Compound; Space group; System; Method; Remark; Result
Er2O2Se; P-3m1; holes; HSE06; -; "thermoelectric power at 600 K and a carrier density of 1e+18 cm⁻³ 653 μV/K; thermoelectric power at 600 K and a carrier density of 1e+19 cm⁻³ 455 μV/K; thermoelectric power at 600 K and a carrier density of 1e+20 cm⁻³ 260 μV/K; thermoelectric power at 600 K and a carrier density of 1e+21 cm⁻³ 84 μV/K"
CuCd2GaSe4; I-42m; -; HSE06 with spin–orbit coupling; -; intrinsic carrier conc. (T = 900 K) 9.5e+15 per cm³
MoSeCl3; C2/c; -; r2SCAN+U+rVV10 and HSE06; -; highest longitudinal-optic (LO) polar mode frequency 358 cm^-1
YbGa6; P4/nbm; -; r²SCAN; "has imaginary modes; without LO-TO splitting"; highest-frequency Γ mode without LO–TO splitting 278 cm^-1
AgCuHgSnS4; I-4; -; r2SCAN with spin–orbit coupling; The undoped crystal's own electrons and holes change the coefficient by 10 μV/K or more up to 10¹⁹ per cm³ at 300 K, up to 10²⁰ at 600 K and up to 10²⁰ at 900 K, and the second set's often at heavier doping and lower temperature too. Those values, of which some even have their sign reversed, hang on the gap, and on giving electrons and holes the same relaxation time. r2SCAN usually makes a gap too narrow. HSE06 gives these bands a gap of 0.72 eV; "intrinsic thermopower at 300 K -73 μV/K; intrinsic thermopower at 600 K -60 μV/K; intrinsic thermopower at 900 K -53 μV/K"
SrCrP2O7; P2_1/c; 300 K; r2SCAN+U; -; "phonon thermal conductivity 2.3 W/(m K); phonon thermal conductivity of the isotopically pure crystal 2.3 W/(m K); lattice thermal conductivity of a polycrystal with 100 nm grains 1.9 W/(m K); lattice component of thermal diffusivity 1.1 mm²/s; volumetric heat capacity at constant volume 2.14 MJ/(m³ K); heat-capacity-weighted anharmonic linewidth (% of frequency) 1.8"
Li8PbO6; R-3; conduction electrons; r2SCAN with spin–orbit coupling; -; "thermoelectric power at 900 K and a carrier density of 1e+18 cm⁻³ -603 μV/K; thermoelectric power at 900 K and a carrier density of 1e+19 cm⁻³ -405 μV/K; thermoelectric power at 900 K and a carrier density of 1e+20 cm⁻³ -216 μV/K; thermoelectric power at 900 K and a carrier density of 1e+21 cm⁻³ -70 μV/K"
BaAl4O7; C2/c; 600 K; r²SCAN; -; "lattice thermal conductivity along the a axis within a single 100 nm grain 2.4 W/(m K); phonon thermal conductivity in the b direction inside one 100 nm grain 2.7 W/(m K); c-axis κ_ph within one 100 nm crystallite 4.3 W/(m K)"
AgCrZrS4; P2/m; -; r²SCAN; without LO-TO splitting; highest-frequency Γ mode without LO–TO splitting 358 cm^-1
ordered Mg0.5Zn0.5S; Cm; -; r²SCAN; signs depend on the cell's orientation; "Pockels coefficient r11 -0.98 pm/V; Pockels coefficient r23 0.91 pm/V; Pockels coefficient r42 0.72 pm/V; Pockels coefficient r21 0.52 pm/V; Pockels coefficient r31 0.49 pm/V; Pockels coefficient r53 0.48 pm/V"
cubic K2SiF6; Fm-3m; -; r²SCAN; -; "mean vibrational wavenumber of the K sublattice 121 cm^-1; mean vibrational wavenumber of the Si sublattice 568 cm^-1; mean vibrational wavenumber of the F sublattice 340 cm^-1"
Ba5(BO3)3Cl; C2221; -; r²SCAN; -; "maximum longitudinal piezoelectric coefficient e_33* 0.07 C m⁻²; maximum d_33 over all directions 1.1 pC/N; largest shear piezoelectric strain coefficient 11.6 pC/N; hydrostatic d coefficient magnitude 0.0 pC/N; longitudinal g_max 11.3 mV m/N; largest squared electromechanical coupling coefficient for thickness vibration 0.1 %"
stannite Cu2CdSnS4; I-42m; electrons; HSE06 with spin–orbit coupling; -; "thermoelectric power at 600 K and a carrier density of 1e+18 cm⁻³ -350 μV/K; thermoelectric power at 600 K and a carrier density of 1e+19 cm⁻³ -168 μV/K; thermoelectric power at 600 K and a carrier density of 1e+20 cm⁻³ -56 μV/K"
CaMn2O2(PO4)2; Fddd; -; r2SCAN+U; without LO-TO splitting; highest-frequency Γ mode without LO–TO splitting 1133 cm^-1
CaGe(PO4)2; C2/c; 600 K; r²SCAN; -; "Λ_median of heat-carrying phonons 7.7 nm; median group velocity of heat-carrying phonons 3.5 km/s; median relaxation time of heat-carrying phonons 1.9 ps"
beta-TiBr3; -; -; r2SCAN+U+rVV10; -; net magnetization 0.00 μB/atom
MgGaAlTe3Se; P1; -; r2SCAN+rVV10; -; "mean vibrational wavenumber of the Mg sublattice 229 cm^-1; mean vibrational wavenumber of the Ga sublattice 165 cm^-1; mean vibrational wavenumber of the Al sublattice 289 cm^-1; mean vibrational wavenumber of the Te sublattice 103 cm^-1; mean vibrational wavenumber of the Se sublattice 138 cm^-1"
ZrFeIrAl; F-43m; -; r²SCAN; -; "ε_inf 30.9; ε_0 − ε_∞ 13.4; real part of the refractive index 5.56; birefringence δ 0.000; sub-gap reflectivity R 0.483; electronic polarisability 12.8 Å³ per formula unit"
InAsS4; I-4; -; r2SCAN+rVV10; -; "F_vib including zero-point energy at 50 K 39 meV/atom; F_vib including zero-point energy at 100 K 35 meV/atom; F_vib including zero-point energy at 200 K 17 meV/atom; F_vib including zero-point energy at 298 K -11 meV/atom; F_vib including zero-point energy at 600 K -138 meV/atom; F_vib including zero-point energy at 1000 K -365 meV/atom"
Na3BiO4; P2/c; at 600 K; r²SCAN; -; "lattice thermal conductivity along the a axis within a single 100 nm grain 1.4 W/(m K); phonon thermal conductivity in the b direction inside one 100 nm grain 1.1 W/(m K); c-axis κ_ph within one 100 nm crystallite 1.6 W/(m K)"
AuAsO4; I-4; -; r²SCAN; -; highest longitudinal-optic (LO) polar mode frequency 855 cm^-1
cubic SrSnO3; Pm-3m; conduction electrons; r2SCAN with spin–orbit coupling; -; "thermoelectric power at 600 K and a carrier density of 1e+18 cm⁻³ -394 μV/K; thermoelectric power at 600 K and a carrier density of 1e+19 cm⁻³ -205 μV/K; thermoelectric power at 600 K and a carrier density of 1e+20 cm⁻³ -66 μV/K"
MgBe2N2; P-3m1; electrons; HSE06 with spin–orbit coupling; -; "thermoelectric power at 600 K and a carrier density of 1e+18 cm⁻³ -650 μV/K; thermoelectric power at 600 K and a carrier density of 1e+19 cm⁻³ -452 μV/K; thermoelectric power at 600 K and a carrier density of 1e+20 cm⁻³ -256 μV/K; thermoelectric power at 600 K and a carrier density of 1e+21 cm⁻³ -85 μV/K"
β-SnWO4; -; -; r²SCAN; -; average LO phonon energy 35 meV
Cs4Au6S5; P31m; -; r2SCAN+rVV10; -; "F_vib including zero-point energy at 50 K 22 meV/atom; F_vib including zero-point energy at 100 K 12 meV/atom; F_vib including zero-point energy at 200 K -20 meV/atom; F_vib including zero-point energy at 298 K -64 meV/atom; F_vib including zero-point energy at 600 K -241 meV/atom; F_vib including zero-point energy at 1000 K -535 meV/atom"
Rb2CeO3; C2/m; -; r²SCAN; -; "r.m.s. amplitude of vibration of oxygen parallel to the a axis at 298 K 0.110 angstrom; root-mean-square displacement of oxygen atoms along b at 298 K 0.109 angstrom; u_rms of O along c at 298 K 0.102 angstrom"
Ag2Ta4O11; R-3c; 300 K; r²SCAN; -; "phonon frequency below which 50% of the heat is carried 88 cm^-1; phonon frequency below which 90% of the heat is carried 417 cm^-1"
Mg2TeS; I-42d; -; r²SCAN; -; "binding energy E_b of the Frohlich hole polaron 109 meV; electron Fröhlich polaron binding energy 30 meV"
YInTeO6; P-31c; holes; r2SCAN with spin–orbit coupling; The holes are so heavy that they may hop rather than move in bands, which the calculation assumes; "thermoelectric power at 600 K and a carrier density of 1e+18 cm⁻³ 871 μV/K; thermoelectric power at 600 K and a carrier density of 1e+19 cm⁻³ 673 μV/K; thermoelectric power at 600 K and a carrier density of 1e+20 cm⁻³ 475 μV/K; thermoelectric power at 600 K and a carrier density of 1e+21 cm⁻³ 277 μV/K"
Sr3Sn2MoO9; C2/m; -; r2SCAN+U; has imaginary modes; "most negative phonon frequency -140 cm^-1; maximum phonon frequency 841 cm^-1"
chalcopyrite MgSiP2; -; -; r²SCAN; -; "maximum longitudinal piezoelectric coefficient e_33* 0.23 C m⁻²; maximum d_33 over all directions 2.3 pC/N; largest shear piezoelectric strain coefficient 7.2 pC/N; hydrostatic d coefficient magnitude 0.0 pC/N; longitudinal g_max 25.9 mV m/N; largest squared electromechanical coupling coefficient for thickness vibration 0.4 %"
YAlO3; R-3c; -; r²SCAN; -; specific heat at constant volume at 298 K 0.549 J g⁻¹ K⁻¹